At the rev-vdW-DF2 level, the reaction CH2CHCH2* → CH2CCH2* + H* on Mo(321) (remark: not checked against measurements) shows a reaction energy with each species adsorbed separately of -0.14 eV.
At the optB88-vdW//rev-vdW-DF2 level, the reaction Ru(C6H6)(tmm)* + O* → Ru(cyclo[CCHCHCHCHCH])(tmm)* + OH* on Ru(0001) (tmm: trimethylenemethane) (remark: this method puts whole depositions too far uphill) shows a reaction energy with each species adsorbed separately of -2.17 eV.